Computed values

Zn2V2O7 (zinc pyrovanadate) (P-1) by r2SCAN meta-GGA => ρ 4.46 g/cc, cohesive energy 5.14 eV atom⁻¹
LiBe4In4Al5Si6N20 (Pc) by r2SCAN meta-GGA => shear modulus 121 GPa, modulus of elasticity 301 GPa
V2CN (P63/mmc) by r2SCAN meta-GGA => heat of formation -0.86 eV atom⁻¹
TlBiO4 (P2/c) by r2SCAN meta-GGA => ρ 9.50 g/cc, E_compound − E_competing phases 47 meV/atom, cohesive energy 3.45 eV atom⁻¹, total DOS at the Fermi energy 0.04 per eV per atom